Q: What does r2SCAN+D3(BJ) give for a 2D form of AsBrS in P2_1/m (1-layer-thick film)?
A: The electron affinity (EA) is 4.73 eV.

Q: What does GW (G0W0 from r2SCAN) give for V_F[0] in AsFO in Pna2_1 (supercell of 24 atoms)?
A: The calculated E_LUMO − E_HOMO is 3.714 eV.

Q: What does r2SCAN+D3(BJ)-ATM+SOC give for Ge_Al (next to 6 Al, 2 Pt and 6 Ru) in Al4PtRu3 in Pmmm (substituted fraction x = 1/16)?
A: The density of states within about 0.4 eV of the Fermi energy is 0.438 states/eV per atom.

Q: What does r2SCAN give for V_Al[0] (next to 9 Al and 3 Ti) in titanium trialuminide in R-3m (supercell of 36 atoms)?
A: The avg. 1NN radial relaxation around the defect (+ outward, − inward) is -0.005 Å and the maximum host-atom displacement is 0.080 Å.

Q: What does AM05 give for a neutral Pd vacancy (site 2 of 5) in ScPd14Au in P4/mmm (32-atom cell, from the pure elements) (remark: doubtful: it includes the strain energy of another functional's geometry)?
A: The ΔE_f is 1.40 eV.

Task: estimate the DD-RSH-CAM+SOC result for S2Se7TeZn10 in P1 (dopants on nearby sites).
Answer: calculated maximum bandgap in the neighbourhood of the Fermi energy 2.534 eV and calculated E_LUMO − E_HOMO 2.534 eV

Task: estimate the AM05 result for Ge3Ti2Zr4 in Amm2.
Answer: density of states within about 0.4 eV of the Fermi energy 0.787 states/eV per atom

Task: estimate the r2SCAN result for the (110) surface of Ti3InAl2 in P4/mmm (8.1 Å film).
Answer: work function φ 4.11 eV

Task: estimate the PBEsol result for I_Se in NiAs-type titanium(II) selenide in P6_3/mmc (substituted fraction x = 1/18).
Answer: energy of substitution 2.10 eV

Q: What does HSE06 give for the (100) surface of SnTaO3 in C2 (5.2 Å film)?
A: The calculated energy gap is 1.75 eV.

Task: estimate the r2SCAN result for a (0 1 0)-oriented Au3GeLa surface in Cm (6.5 Å thick film).
Answer: calculated energy gap 0.00 eV

Task: estimate the r2SCAN result for Co2AuAgSn4 in C2/m.
Answer: incompressibility 105 GPa